Simulation summary

We ran r²SCAN on HfCuNS (11-20) [R-3m, rhombohedral] (5.4 Å thick) and found that its mean nearest-neighbour distance is 2.131 Å, its geometric slab thickness excluding atomic radii is 4.611 Å and its separation of the closest pair of atoms is 2.049 Å. We ran PBEsol on a film, in (110) orientation, of Al5RhRu4 (~9 Å thick ({310} of the parent cubic lattice), outermost Al replaced by In) and found that its mean nearest-neighbour distance is 2.555 Å, its z_max − z_min of the atomic positions is 8.970 Å and its d_NN between a substituted site and the rest of the film is 2.694 Å. We ran r²SCAN on PtHf2Ge2 (010) [C2/m, monoclinic] (6.1 Å thick) and found that its mean nearest-neighbour distance is 2.622 Å, its geometric slab thickness excluding atomic radii is 5.002 Å and its separation of the closest pair of atoms is 2.372 Å. We ran HSE06 on Ge4S2SeTe (11-20) [R3m, rhombohedral] (7.8 Å thick) and found that its mean nearest-neighbour distance is 2.481 Å, its geometric slab thickness excluding atomic radii is 6.316 Å and its separation of the closest pair of atoms is 2.306 Å. We ran r²SCAN on NiPt2Co (10-10) [R-3m, rhombohedral] (7.7 Å thick) and found that its mean nearest-neighbour distance is 2.536 Å, its geometric slab thickness excluding atomic radii is 6.979 Å and its separation of the closest pair of atoms is 2.443 Å. We ran r²SCAN on Fe2Ti4As3 (010) [Amm2, orthorhombic] (22.1 Å thick) (remark: doubtful) and found that its mean nearest-neighbour distance is 2.496 Å, its geometric slab thickness excluding atomic radii is 21.60 Å and its separation of the closest pair of atoms is 2.379 Å. When a film, in (10-11) orientation, of Co5Te6 (thickness ≈ 11 Å, S substituted for the outermost Te) is calculated with PBEsol, the mean nearest-neighbour distance is 2.328 Å, the z_max − z_min of the atomic positions is 9.196 Å and the d_NN between a substituted site and the rest of the film is 2.115 Å. When Rh2FeGe (100) [I4/mmm, tetragonal] (5.9 Å thick) is calculated with PBEsol, the mean nearest-neighbour distance is 2.551 Å, the geometric slab thickness excluding atomic radii is 4.087 Å and the separation of the closest pair of atoms is 2.518 Å. When Bi2Ge2O7 (110) [C2/m, monoclinic] (11.3 Å thick) is calculated with HSE06, the mean nearest-neighbour distance is 1.827 Å, the geometric slab thickness excluding atomic radii is 9.962 Å and the separation of the closest pair of atoms is 1.703 Å. We ran r²SCAN on Ag2CaSr (110) [P4/mmm, tetragonal] (10.6 Å thick) and found that its mean nearest-neighbour distance is 3.076 Å, its geometric slab thickness excluding atomic radii is 8.414 Å and its separation of the closest pair of atoms is 2.999 Å. When a film, in (110) orientation, of HgCa (thickness ≈ 10 Å, Zn substituted for the outermost Hg) is calculated with PBEsol, the mean nearest-neighbour distance is 3.080 Å, the z_max − z_min of the atomic positions is 7.947 Å and the d_NN between a substituted site and the rest of the film is 3.050 Å. We ran r²SCAN on the (110) surface of NbWMo3 [I4mm] (4.5 Å film) and found that its mean nearest-neighbour distance is 2.545 Å, its geometric slab thickness excluding atomic radii is 2.253 Å and its separation of the closest pair of atoms is 2.502 Å. We ran r²SCAN on Al2Cu3Au (001) [I41/amd, tetragonal] (23.0 Å thick) and found that its mean nearest-neighbour distance is 2.611 Å, its geometric slab thickness excluding atomic radii is 21.19 Å and its separation of the closest pair of atoms is 2.520 Å. When Au5Ta (110) [P4/mmm, tetragonal] (8.2 Å thick) is calculated with r²SCAN, the mean nearest-neighbour distance is 2.833 Å, the geometric slab thickness excluding atomic radii is 6.349 Å and the separation of the closest pair of atoms is 2.775 Å. When a film, in (110) orientation, of AlPt (thickness ≈ 9 Å, Ga substituted for the outermost Al) is calculated with PBEsol, the mean nearest-neighbour distance is 2.575 Å, the z_max − z_min of the atomic positions is 6.751 Å and the d_NN between a substituted site and the rest of the film is 2.666 Å. When CaRbCO3F (11-20) [P-6m2, hexagonal] (10.2 Å thick) is calculated with HSE06, the mean nearest-neighbour distance is 1.795 Å, the geometric slab thickness excluding atomic radii is 9.654 Å and the separation of the closest pair of atoms is 1.255 Å.